First-principles data

GaAuY$_2$ (Amm2) was studied in r²SCAN, where its imaginary part of the dielectric constant due to interband transitions at 0.5 eV equals 24, its imaginary part of the dielectric constant due to interband transitions at 0.75 eV equals 42, its imaginary part of the dielectric constant due to interband transitions at 1 eV equals 26, its imaginary part of the dielectric constant due to interband transitions at 1.25 eV equals 36, its imaginary part of the dielectric constant due to interband transitions at 1.5 eV equals 22 and its imaginary part of the dielectric constant due to interband transitions at 2 eV equals 17.